DFT results

* surface-hydroxylated ($\bar{1}$11)-oriented monoclinic HfO$_2$ carrying 2.3 terminally bound and 2.3 bridged OH per nm², reaction C4H9S* → C4H8 + S* + H* at a full inhibitor layer of butanethiol (bound by BuSH + OH* → C4H9S* + H2O; 3.8 per nm²), cell footprint 1.31 nm²: transition-state theory on optB88-vdW//r²SCAN+rVV10 (remark: r2SCAN+rVV10 missed its lab check on layers' densities and losses; the loss may only thin the layer; with estimated vibrations) log₁₀ of the net reaction rate per surface site (s⁻¹) at 150 °C, side reactions ignored -16.8, log₁₀ of the net reaction rate per surface site (s⁻¹) at 250 °C, side reactions ignored -11.1, log₁₀ of the net reaction rate per surface site (s⁻¹) at 350 °C, side reactions ignored -7.2, log₁₀ of the net reaction rate per surface site (s⁻¹) at 450 °C, side reactions ignored -4.3
* bare (100) face of TiN, reaction ZrCp(NMe2)3 → Zr(C5H5)(NMe2)2* + NMe2* (ZrCp(NMe2)3 = (cyclopentadienyl)tris(dimethylamido)zirconium) at a full inhibitor layer of aniline (bound by aniline → C6H6N* + ½ H2; 4.5 per nm²), cell footprint 1.78 nm²: optB88-vdW//r²SCAN+rVV10 (remark: not checked against measurements; from a constrained structure, not a true saddle; the inhibitors move aside, over an unknown barrier) energy of the transition state with respect to the separated reactants 4.08 eV, ΔE‡ shift of the TS level by the inhibitor (inhibited − uninhibited, best site on each) 5.51 eV